amorphous InGaZnO4, O atom (bonded to 1 In, 1 Ga and 1 Zn; 3.55 Å from the defect) at interstitial H (charge -1; as H on metal; nearest metals In at 1.8 Å, In at 1.8 Å, Ga at 2.7 Å, Ga at 3.1 Å and In at 3.2 Å) by r²SCAN (remark: such values missed their lab check; a learned potential made the glass; usually not the lowest form at this charge) -> quadrupole coupling C_Q of ¹⁷O 3.54 MHz, field-gradient asymmetry η 0.44